DFT results

crystal	symmetry	system	functional	remark	VBM depth below vacuum [eV]
Mo2Se3Te	-	S substituting for Se (site 2 of 3) in a sheet, 1 in 18	PBEsol	doubtful	5.42
Lu2Zr2O7	C2/m	(110) surface, 10.9 Å film	LDA	-	6.84
CuAsSe₂	-	film, in (100) orientation,, film thickness ~8 Å, plane indexed on the ordered lattice, P replacing the outermost As atoms	HSE06	-	5.60
HfZrSnS₆ (hafnium zirconium tin sulfide)	R3, rhombohedral	freestanding sheet, 1-layer slab	LDA	-	6.78
MgCd2Se2Te	P3m1	(11-20) surface, 8.7 Å film	r2SCAN	-	5.89
LiCrGe₂O₆	C2/c, monoclinic	(010) slab, 8.5-Å-thick slab	r²SCAN+rVV10	-	5.45
antifluorite dimagnesium carbide	-	(110) slab, 7.7-Å-thick slab	HISS	-	4.34
tetragonal zircon bismuth vanadate	I4₁/amd, tetragonal	(100) slab, 3.7-Å-thick slab	rev-vdW-DF2	-	7.56
CsRbPdSe₂ (cesium rubidium palladium selenide)	Imm2, orthorhombic	(100) slab, 15.3-Å-thick slab	TASK	-	2.06
InSbO₃	-	Ge on the In site in a sheet, 1 out of 6	r2SCAN	-	3.12
CaSn₂Te₃ (calcium tin telluride)	P-3m1, trigonal	(10-10) slab, 11.6-Å-thick slab	WC	-	4.80
In₂SbBi	I-42d, tetragonal	(110) slab, 9.4-Å-thick slab	LDA	-	4.40